* cyclo[CH2CH2CH2CHCHCH] adsorbed on Mo(321): r²SCAN+rVV10//rev-vdW-DF2 (remark: the same calculation in rev-vdW-DF2 missed its lab check) formation energy (against CH4(g) and H2(g)) 3.77 eV
* SiH2SiH2 adsorbed on the (110) facet of Mo3Si with Si as the terminating layer: optB88-vdW//rev-vdW-DF2 (remark: the same calculation in rev-vdW-DF2 missed its lab check) formation energy (against SiH4(g) and H2(g)) -1.50 eV
* S vacancy near the h-BN/monolayer MoS2 interface, 1.5 Å into the monolayer MoS2 from interface 2, at a site bonded to 3 Mo, Fermi level at the VBM of monolayer MoS2, against orthorhombic S8: HSE06+D3(BJ) (remark: one site in one model; not converged with the cell's size; not checked against measurements) formation energy (charge -2) 7.21 eV
* cyclo[C(C)CCHCHCH](ads) on Al3Sc(111), Al/Sc-terminated: r²SCAN+rVV10//rev-vdW-DF2 (remark: the same calculation in rev-vdW-DF2 missed its lab check) formation energy (against CH4(g) and H2(g)) 8.28 eV
* substitutional nitrogen impurity (N_O) in amorphous In2O3, n-type limit (E_F at the CBM), ½N2 and ½O2 reservoirs, O site with pre-defect bonds to In of 2.17, 2.18, 2.29 and 2.37 Å: DD-PBE0 (remark: a learned potential made the glass; not checked against measurements, and a related check on crystals missed; one site in one model) formation energy (charge +1) 4.69 eV, formation energy (charge -1) 4.54 eV
* CH3NC(CH2)O adsorbed on Ru(10-11): optB88-vdW//rev-vdW-DF2 (remark: the same calculation in rev-vdW-DF2 missed its lab check) formation energy (against CH4(g), H2O(g), NH3(g) and H2(g)) 1.83 eV
* CCHCHCCHC on I/Rh(111) at an I precoverage of 3.0 atoms/nm², supercell area of 1.01 nm²: r²SCAN+rVV10//rev-vdW-DF2 (remark: the same calculation in rev-vdW-DF2 missed its lab check on clean surfaces; the slab's lower magnetic state isn't used) formation energy (against CH4(g) and H2(g)) 7.34 eV, change in adsorption energy from the clean surface (positive if weaker) 0.63 eV
* N on O's site in amorphous In-Ga-Zn oxide (In:Ga:Zn = 2:1:1), at an O site originally bonded to Zn at 1.99 Å, Zn at 2.02 Å, In at 2.15 Å, In at 2.17 Å, Fermi level at the conduction band minimum, against ½N2 and ½O2: HSE06 (relaxed in HSE06) (remark: a learned potential made the glass; not checked against measurements, and a related check on crystals missed; one site in one model) formation energy (charge +1) 6.38 eV, formation energy (charge 0) 4.92 eV, formation energy (charge -1) 3.93 eV
* HfB2 (hafnium boride) (space group P6/mmm), neutral V_{Hf}: RPBE on r²SCAN geometries (remark: not checked against measurements; may not be converged with the cell's size) formation energy (against bulk Hf) 4.33 eV
* H_i point defect near the interface of a-ZrO2 on a-Al2O3, distance to interface 1 = 1.7 Å, in a-Al2O3, CN(O) = 1 at q = +1, CN(Al) = 1 at q = -1, E_F - E_VBM(a-ZrO2) = 0, μ referenced to H2 molecules: r2SCAN meta-GGA (remark: one site in one model; not checked against measurements) formation energy (charge +1) -2.40 eV, formation energy (charge -1) 3.73 eV
* interstitial O in amorphous In-Ga oxide (In:Ga = 1:5), at a site where it rests at charge 0 as a peroxide ion, with O bonded to Ga at 1.85 Å, Ga at 2.34 Å, and O bonded to Ga at 1.96 Å, In at 2.18 Å, Fermi level at the conduction band minimum, against ½O2: HISS (remark: a learned potential made the glass; not checked against measurements, and a related check on crystals missed; a single hole may be bound too weakly; one site in one model; includes a lasting rearrangement of the glass) formation energy (charge -1) -0.48 eV
* RuAl intermetallic (space group Pm-3m), neutral V_{Al}, Δμ_i ≤ 0 and vacancy E_f ≥ 0 as the only bounds on the rich limits, no limits from other compounds: r2SCAN meta-GGA (remark: not checked against measurements; the vacancy wasn't relaxed in its final electronic state; the vacancy reconstructs) formation energy (Ru-rich) 2.35 eV, formation energy (Al-rich) 3.77 eV
* Al atom adsorbed on the Co(0001) surface: rev-vdW-DF2 (remark: this method missed its lab check) formation energy (against Al(s)) -0.34 eV
* one added water molecule (whole or as two hydroxyls) in amorphous InGaZnO4 (cooled at 3 K/ps), mean over sites beside voids, Fermi level at the conduction band minimum, against water vapour: HSE06 (relaxed in HSE06) (remark: a learned potential made the glass; not checked against measurements, and a related check on crystals missed; without dispersion) formation energy (charge 0, as two hydroxyls) -0.87 eV, formation energy (charge 0, as a whole molecule) -0.25 eV
* W(C2H4)F5 adsorbed on the W (110) facet: optB88-vdW//rev-vdW-DF2 (remark: the same calculation in rev-vdW-DF2 missed its lab check; a bond is so stretched that an adsorbate may be little more than its pieces) formation energy (against W(s), CH4(g), HF(g) and H2(g)) -3.38 eV
* F_O defect in a-In-Ga-Zn-O with a cation ratio of In:Ga:Zn = 1:4:1, O site, bond lengths before defect formation: 1.91 Å to Ga, 1.92 Å to Zn, 2.44 Å to In, ε_F at CBM, vs. ½F2 and ½O2: HISS (remark: a learned potential made the glass; not checked against measurements; one site in one model) formation energy (charge +1) -0.56 eV, formation energy (charge -1) -0.38 eV
* COH adsorbed on the (110) facet of Mo5Si3 with Si as the terminating layer: RPBE//rev-vdW-DF2 (remark: the same calculation in rev-vdW-DF2 missed its lab check) formation energy (against CH4(g), H2O(g) and H2(g)) 1.91 eV
* SiCH3 adsorbate on a Mo/Si-terminated (110) slab of tetragonal MoSi2: RPBE//rev-vdW-DF2 (remark: the same calculation in rev-vdW-DF2 missed its lab check) formation energy (against CH4(g), SiH4(g) and H2(g)) -0.08 eV
* an interstitial N2 molecule in amorphous Ga-Zn oxide (Ga:Zn = 1:5), at a site beside a void where it rests at charge 0 as an N2 molecule, with N bonded to no metal, and N bonded to no metal, Fermi level at the conduction band minimum, against N2 gas: HISS (remark: a learned potential made the glass; not checked against measurements; without dispersion; one site in one model) formation energy (charge 0) 1.31 eV
* near-interface H interstitial in Si2N2O/Si(001), 4.5 Å into the amorphous Si2N2O from interface 2, bonded to 1 N at charge +1, bonded to 2 Si at charge -1, Fermi level at the VBM of Si, against H2 molecules: HISS (remark: one site in one model; not checked against measurements) formation energy (charge 0) 2.72 eV, formation energy (charge -1) 2.83 eV
* F_O in amorphous Ga-Zn oxide (Ga:Zn = 1:2), O site originally coordinated by Ga (1.92 Å) and three Zn (1.96, 1.99, 2.09 Å), E_F at the CBM, referenced to ½F2 and ½O2: HSE06 hybrid DFT (remark: a learned potential made the glass; not checked against measurements; one site in one model; the ion has left its site, so it's more like an interstitial near a neutral vacancy; includes a lasting rearrangement of the glass) formation energy (charge -1) -0.46 eV
* N_O defect in a-In-Ga-Zn-O with a cation ratio of In:Ga:Zn = 2:2:1, O site, original bond lengths Ga–O 1.93 Å, In–O 2.09 and 2.15 Å, Zn–O 2.15 Å, E_F at the CBM, referenced to ½N2 and ½O2: r2SCAN meta-GGA (remark: a learned potential made the glass; not checked against measurements, and a related check on crystals missed; a single hole may be bound too weakly; one site in one model) formation energy (charge 0) 4.87 eV
* Si-terminated TiSi(210) (lattice constants b < c < a) with adsorbed Ti(CH3): RPBE//rev-vdW-DF2 (remark: the same calculation in rev-vdW-DF2 missed its lab check) formation energy (against Ti(s), CH4(g) and H2(g)) 1.19 eV
* AlH(CH3)* on Al/Co-terminated CoAl(110): optB88-vdW//rev-vdW-DF2 (remark: the same calculation in rev-vdW-DF2 missed its lab check) formation energy (against Al(s) and CH4(g)) -1.58 eV
* CH2CHCH adsorbed on Al-terminated θ-CuAl2(001): rev-vdW-DF2 (remark: this method missed its lab check) formation energy (against CH4(g) and H2(g)) 2.55 eV
* CH2C(CH2)NH2 adsorbed on the Cu (111) facet: RPBE//rev-vdW-DF2 (remark: the same calculation in rev-vdW-DF2 missed its lab check) formation energy (against CH4(g), NH3(g) and H2(g)) 4.56 eV
* near-interface H interstitial in Si4O5N2/Si(001), 0.1 Å into the Si from interface 1, bonded to 1 N at charge +1, bonded to 1 Si at charge -1, Fermi level at the VBM of Si, against H2 molecules: HSE06 hybrid DFT (remark: one site in one model; not checked against measurements) formation energy (charge +1) -0.26 eV, formation energy (charge 0) 1.14 eV, formation energy (charge -1) 1.95 eV
* Cl_O defect in a-In-Ga-Zn-O with a cation ratio of In:Ga:Zn = 3:2:1, site-averaged, Fermi level at the conduction band minimum (n-type limit), ½Cl2 and ½O2 references: DD-PBE0 (remark: a learned potential made the glass; not checked against measurements) formation energy (charge +1) 2.11 eV
* F on O's site in amorphous In-Ga-Zn oxide (In:Ga:Zn = 2:3:1), at an O site originally bonded to Ga at 1.88 Å, Ga at 2.02 Å, Zn at 2.12 Å, In at 2.22 Å, Fermi level at the conduction band minimum, against ½F2 and ½O2: r2SCAN meta-GGA (remark: a learned potential made the glass; not checked against measurements; one site in one model; in a larger cell the conduction band may take its electrons) formation energy (charge -1) 1.35 eV
* interstitial O in amorphous In-Ga-Zn oxide (In:Ga:Zn = 5:1:6), at a site where it rests at charge 0 as a peroxide ion, with O bonded to Zn at 2.00 Å, In at 2.18 Å, and O bonded to Zn at 2.05 Å, In at 2.20 Å, In at 2.34 Å, Fermi level at the conduction band minimum, against ½O2: HSE06 hybrid DFT (remark: a learned potential made the glass; not checked against measurements, and a related check on crystals missed; one site in one model) formation energy (charge 0) 1.09 eV
* N_O in amorphous In-Zn oxide (In:Zn = 1:5), O site originally coordinated by three Zn (2.02, 2.04, 2.05 Å) and one In (2.30 Å), E_F at the CBM, referenced to ½N2 and ½O2: HISS (remark: a learned potential made the glass; not checked against measurements, and a related check on crystals missed; one site in one model) formation energy (charge +1) 5.53 eV, formation energy (charge -1) 3.64 eV
* acac adsorbed on Si-terminated IrSi(011) (axes b < a < c), acac: acetylacetonate: r²SCAN+rVV10//rev-vdW-DF2 (remark: the same calculation in rev-vdW-DF2 missed its lab check) formation energy (against CH4(g), H2O(g) and H2(g)) 3.76 eV